monoclinic NbNiCa₂O₆ [P2₁/m] by r2SCAN+U -> elastic constant (C11) 252 GPa, elastic constant (C12) 110 GPa, elastic constant (C13) 104 GPa, elastic constant (C22) 288 GPa, elastic constant (C23) 109 GPa, elastic constant (C33) 248 GPa